We ran mTASK on Li3PS4 (Pmn21) and found that its theoretical largest spacing between adjacent energy levels near the Fermi level is 4.590 eV and its theoretical E_LUMO − E_HOMO is 4.590 eV.
Experimentally, undoped ZnGeAs2 (chalcopyrite, I-42d) has a band gap of 1.15 eV (at Γ). When a gallium dopant on a germanium site (Ga_Ge) in chalcopyrite zinc germanium arsenide (site fraction 1/10) is calculated with DFT-HSE06, the theoretical largest spacing between adjacent energy levels near the Fermi level is 1.044 eV and the theoretical E_LUMO − E_HOMO is 0.000 eV.
When YScSi₃Ge₃ (C2/m) is calculated with PET-OMat-S (machine-learned potential), the E_form is -0.35 eV per atom.
We ran DFT-HSE06 on the MoCo₃Al₂(101) surface (P4/mmm) (d_slab = 10.5 Å) and found that its electron work function is 4.02 eV.
When the Hf₂NbC₃(001) surface (I4/mmm) (d_slab = 6.8 Å) is calculated with DFT-PBEsol, the electron work function is 3.58 eV.
When the (110) surface of MgAu7Al2 (I4/mmm) (8.5 Å film) is calculated with vdW-DF3-opt1, the density of states within about 0.2 eV of the Fermi energy is 0.286 states/eV per atom.
We ran DFT-r2SCAN on VIr (C2/m) and found that its density of states within about 0.4 eV of the Fermi energy is 1.028 states/eV per atom.
We ran DFT-PBEsol on ordered Sr₂Ta₀.₅Nb₁.₅O₇ (Amm2) and found that its atomic volume is 13.9 Å^3/atom.
We ran DFT-PBEsol on the (110) surface of Sr2MgZn (P4/mmm) (13.7 Å film) and found that its electron work function is 2.78 eV.
We ran PET-OMat-S (machine-learned potential) on SrAg₄Ge₂ (Cmmm) and found that its compression modulus is 61 GPa.
When a neutral Au vacancy (8-fold site) in Sr2Au3Ga4Bi (P-4m2) (30-atom cell, from the pure elements) is calculated with MACE-MPA-0 (machine-learned potential), the defect formation energy is 0.70 eV.
When Bi substituting for Nb in Li3LaNb4O12 (Im-3) (1 in 8) is calculated with PET-OMat-S (machine-learned potential), the substitutional energy is 4.11 eV.
When the potassium hexafluorophosphate(112̄0) surface (R3̄) (d_slab = 7.3 Å) is calculated with DFT-HSE06 (remark: doubtful), the surface energy σ is 0.07 J/m².
We ran DFT-PBEsol on the (100) surface of RbHS (Cmcm) (12.2 Å film) and found that its surface energy σ is 0.18 J/m².
We ran DFT-r2SCAN on the Rb₂PdH₄(100) surface (P4₂/mnm) (d_slab = 5.8 Å) and found that its E_vac − E_CBM is 1.09 eV.
When Pd₃Te₄ (C2/m) is calculated with DFT-HSE06, the density of states within about 0.4 eV of the Fermi energy is 0.422 states/eV per atom.
We ran DFT-r2SCAN on a neutral rhodium-on-magnesium antisite defect (Rh_Mg) in Mg₃Rh₃In (R3̄m) (calculated in a cell of 28 atoms) and found that its density of states within about 0.4 eV of the Fermi energy is 0.434 states/eV per atom.
We ran HSE03 on the MgPtNiAl(110) surface (F4̄3m) (d_slab = 17.0 Å) and found that its electron work function is 4.38 eV.
When a selenium dopant on a copper site (Se_Cu) in copper aluminate (I4₁/amd) (site fraction 1/4) is calculated with DFT-PBEsol, the density of states within about 0.4 eV of the Fermi energy is 0.401 states/eV per atom, the spin polarization P close to the Fermi level is -45.80 %, the net spin magnetic moment per cell is 1 μB and the maximum atom-resolved spin moment is 0.310 μB.
When the Pt₈Al(100) surface (I4/mmm) (d_slab = 16.5 Å) is calculated with MEAM (force field), the surface energy σ is 2.29 J/m².
When the WRh₅(101̄0) surface (P6̄2m) (d_slab = 8.1 Å) is calculated with r2SCAN+D3(BJ)-ATM+SOC, the electron work function is 4.46 eV.
We ran HSE06+D3 on an ultrathin sheet of ordered In₀.₂₅Ga₀.₇₅Se (P2/m) (thickness of 2 layers) and found that its cleavage energy is 0.19 J/m².
When a thin film exposing the (112̄0) face of CaLa₂Ir (around 8 Å in thickness, indices relative to the ordered structure's axes, outermost Ca exchanged for Y) is calculated with DFT-PBEsol (remark: doubtful), the total magnetic moment per atom is 0.18 Bohr magnetons per atom.
When Zn substituting for Al (site 2 of 4) in InGaAl4As6 (Pm) (1 in 16) is calculated with DFT-HSE06, the theoretical largest spacing between adjacent energy levels near the Fermi level is 1.770 eV and the theoretical E_LUMO − E_HOMO is 0.000 eV.
We ran MACE-MPA-0 (machine-learned potential) on the Hf₅NbRh₄(110) surface (P4/mmm) (d_slab = 9.3 Å) and found that its surface energy σ is 1.54 J/m².
As measured, Bi2Te3 (R-3m) has an electron affinity of 5.2 eV. When an ultrathin sheet of rhombohedral bismuth telluride (thickness of 2 layers) is calculated with DFT-HSE06, the E_vac − E_CBM is 4.37 eV.
When a thin film exposing the (100) face of Sc₃SiN (around 9 Å in thickness, indices relative to the ordered structure's axes, outermost Sc exchanged for Ga) is calculated with DFT-HSE06, the electron work function is 3.95 eV.
Measurements on NiFe (P4/mmm) find a = 2.533, c = 3.582 Å (tetrataenite, tetraauricupride type, primitive tetragonal cell, Z=1). We ran DFT-PBEsol on L10 NiFe and found that its cell parameter a is 2.471 angstrom and its lattice parameter c is 3.527 angstrom.
We ran DFT-HSE06 on a thin film exposing the (110) face of BaSr₂Zn (~8 Å thick, indexed on the ordered crystal's axes) and found that its electron work function is 2.49 eV.
We ran DFT-PBEsol on the MgLaPt₄Al₂(112̄0) surface (R3̄m) (d_slab = 8.6 Å) and found that its theoretical band-gap energy is 0.00 eV.
When SrRh₂Al₂ (P4/nmm) is calculated with PET-OMat-S (machine-learned potential), the atomic volume is 19.4 Å^3/atom.
When KNa₂YBrCl₅ (P1) is calculated with DFT-HSE06, the electron band mass is 0.43 m₀.